Calculated properties

anatase TiO2 supercell of 16 formula units with 1 Gd and 1 Ta substituting for Ti, lowest-energy config. found, stress σ = 0, s.g. P1, ideal anatase axes a ≤ b
functional: r2SCAN+rVV10
remark: this method missed its lab check; the cell is polar, so this may be a frozen ferroelectric's response
soft phonon frequency for polarization along a: 250 cm-1
soft-mode frequency along the b axis: 236 cm-1
soft TO mode frequency for E ∥ c: 311 cm-1
Δε_soft/ε_ion along a: 0.44
relative contribution of the soft mode to the lattice dielectric constant along b: 0.20
relative weight of the soft mode in the phonon part of the permittivity (E ∥ c): 0.20

a (001) superlattice of perovskite CaTiO3 and CaZrO3, 1 and 1 cation planes in turn, stress-free, space group P21, pseudocubic axes a ≤ b
functional: DFT (PBEsol)
remark: the same calculation in r2SCAN+rVV10 missed its lab check; the cell is polar, so this may be a frozen ferroelectric's response
soft phonon frequency for polarization along a: 74 cm-1
soft-mode frequency along the b axis: 197 cm-1
soft TO mode frequency for E ∥ c: 128 cm-1
Δε_soft/ε_ion along a: 0.13
relative contribution of the soft mode to the lattice dielectric constant along b: 0.25
relative weight of the soft mode in the phonon part of the permittivity (E ∥ c): 0.15

(In, F) co-substituted perovskite SrHfO3 (1 In on Hf sites and 1 F on O sites per 8 formula units), lowest-energy config. found, stress = 0, SG P1, pseudocubic a ≤ b ≤ c
functional: DFT (PBEsol)
remark: the same calculation in r2SCAN+rVV10 missed its lab check
soft phonon frequency for polarization along a: 133 cm-1
soft-mode frequency along the b axis: 133 cm-1
soft TO mode frequency for E ∥ c: 125 cm-1
Δε_soft/ε_ion along a: 0.11
relative contribution of the soft mode to the lattice dielectric constant along b: 0.11
relative weight of the soft mode in the phonon part of the permittivity (E ∥ c): 0.14

Ruddlesden-Popper Ca5Hf4O13, stress-free, space group Cmc21, the ideal Ruddlesden-Popper cell's axes a ≤ b
functional: DFT (PBEsol)
remark: the same calculation in r2SCAN+rVV10 missed its lab check
soft phonon frequency for polarization along a: 176 cm-1
soft-mode frequency along the b axis: 176 cm-1
soft TO mode frequency for E ∥ c: 83 cm-1
Δε_soft/ε_ion along a: 0.16
relative contribution of the soft mode to the lattice dielectric constant along b: 0.16
relative weight of the soft mode in the phonon part of the permittivity (E ∥ c): 0.12

rock-salt CaO supercell with 2 of its 16 Ca atoms replaced by Sr, one quasi-random cell, stress-free, space group Fmmm, pseudocubic axes a ≤ b ≤ c
functional: r2SCAN+rVV10
remark: this method missed its lab check
soft phonon frequency for polarization along a: 253 cm-1
soft-mode frequency along the b axis: 253 cm-1
soft TO mode frequency for E ∥ c: 252 cm-1
Δε_soft/ε_ion along a: 0.34
relative contribution of the soft mode to the lattice dielectric constant along b: 0.34
relative weight of the soft mode in the phonon part of the permittivity (E ∥ c): 0.67

perovskite CaTiO3 with 1 Na for Ca and 1 Ta for Ti in 8 formula units, one quasi-random cell, stress-free, space group P1, pseudocubic axes a ≤ b ≤ c
functional: DFT (PBEsol)
remark: the same calculation in r2SCAN+rVV10 missed its lab check; the perovskite cell's tilts and polarity may come from its cation order; the cell is polar, so this may be a frozen ferroelectric's response
soft phonon frequency for polarization along a: 85 cm-1
soft-mode frequency along the b axis: 50 cm-1
soft TO mode frequency for E ∥ c: 209 cm-1
Δε_soft/ε_ion along a: 0.30
relative contribution of the soft mode to the lattice dielectric constant along b: 0.73
relative weight of the soft mode in the phonon part of the permittivity (E ∥ c): 0.13